{"formula": "BeHgZn₂Te₄ (beryllium mercury zinc telluride)", "sg": "No. 5", "xc": "GGA-PBE", "directional harmonic mean hole mass ⟨1/mh*⟩⁻¹ [mₑ]": 0.200}
{"formula": "K2TaNbO6", "sg": "R3m", "case": "+4.5% biaxial strain in the (0001) plane, other dimensions held", "xc": "GGA-PBE", "calculated band-gap energy [eV]": 2.8, "measured": "unstrained KTa0.5Nb0.5O3 (alloy): band gap = 3.6 eV"}